| Formula | Space group | Case | Method | Remark | Result |
|---|---|---|---|---|---|
| RbNaTeCl6 | P312 | uniaxial [1-100] strain of -1.2% | r²SCAN | - | lowest zone-center optical phonon frequency (negative if imaginary) 20.83 cm^-1; mean high-frequency relative permittivity 2.767; mean long-wavelength refractive index 1.663 |
| HfPtSSe3 | P3m1 | biaxially strained by +3% in the (0001) plane | HSE06+D3 | - | lowest zone-center optical phonon frequency (negative if imaginary) 20.38 cm^-1 |
| NiPtPd8Bi2 | C2/m | at 3 GPa | PBEsol | - | lowest zone-center optical phonon frequency (negative if imaginary) 74.30 cm^-1 |
| AgCuZnGeTe4 | I-4 | biaxially strained by +0.75% in the (001) plane | PBEsol | - | lowest zone-center optical phonon frequency (negative if imaginary) 40.70 cm^-1 |
| SeOF2 | P1 | - | optPBE-vdW | - | lowest zone-center optical phonon frequency (negative if imaginary) 99.58 cm^-1 |
| PbCrF6 | R-3 | - | SevenNet-0 (machine-learned potential) | doubtful: it relaxed to a cell whose proportions differ from the given one's by over 8% | lowest zone-center optical phonon frequency (negative if imaginary) 63.23 cm^-1 |
| Hf2CN4 | P-3m1 | - | SevenNet-0 (machine-learned potential) | - | lowest zone-center optical phonon frequency (negative if imaginary) 91.83 cm^-1 |
| KZn4Sb3 | P4/mmm | - | PBEsol | - | lowest zone-center optical phonon frequency (negative if imaginary) -47.70 cm^-1 |
| YInCO | R-3m | - | HSE12 | - | lowest zone-center optical phonon frequency (negative if imaginary) 71.74 cm^-1 |
| stannite Cu2HgSnS4 | - | uniaxial [100] strain of -0.8% | r²SCAN | - | lowest zone-center optical phonon frequency (negative if imaginary) 43.98 cm^-1 |
| Ti3Cu | Pm-3n | - | PBEsol | - | lowest zone-center optical phonon frequency (negative if imaginary) 131.7 cm^-1 |
| Hf2ZnN | P63/mmc | at 3 GPa | PET-OMat-S (machine-learned potential) | - | lowest zone-center optical phonon frequency (negative if imaginary) 40.96 cm^-1 |
| ordered In0.75Ga0.25As0.25P0.25Sb0.5 | Cm | -1.5% biaxial strain parallel to (001), zero out-of-plane strain | PET-OMAD-S (machine-learned potential) | - | lowest zone-center optical phonon frequency (negative if imaginary) 30.46 cm^-1 |
| La2PdTe | R-3m | - | PET-OMat-S (machine-learned potential) | - | lowest zone-center optical phonon frequency (negative if imaginary) 60.95 cm^-1 |
| Na2HgBr3Cl | Cm | - | PBEsol | - | lowest zone-center optical phonon frequency (negative if imaginary) 32.48 cm^-1; mean high-frequency relative permittivity 3.714; mean long-wavelength refractive index 1.927 |
| LuScTi4Co6 | I4/mmm | - | PBEsol | - | lowest zone-center optical phonon frequency (negative if imaginary) 80.63 cm^-1 |